Calculated properties

crystal, space group, functional, HSE06 band gap including spin-orbit coupling [eV], valence-band-edge spin splitting calculated with HSE06 [meV], HSE06 linear spin-splitting constant α_VBM [eV Å], proportion of Rashba-type spin texture at the VB edge calculated with HSE06 [%], HSE06 spin splitting at the conduction band minimum [meV], linear-in-k spin-splitting parameter of the conduction band edge from HSE06 [eV Å], experiment
K3HgInTeS3, P21/c, HSE06 with spin-orbit coupling, 2.23, 0.000, 0.00, 0.00, 0.000, 0.00, -
CuAu7(SeO3)8, P-1, HSE06 with spin-orbit coupling, 0.76, 0.000, 0.00, 0.00, 0.000, 0.00, -
BiO2, C2/c, HSE06 with spin-orbit coupling, 2.33, 0.000, 0.00, 0.00, 0.000, 0.00, "optical gap 2.0 eV (monoclinic, powder, UV-Vis diffuse reflectance)"
Tl3PbAl7S13, R3c, HSE06 with spin-orbit coupling, 3.39, 4, 0.09, 0.00, 0.000, 0.00, -
BaSrSF2, P3m1, HSE06 with spin-orbit coupling, 4.56, 0.000, 0.00, 0.00, 0.000, 0.01, -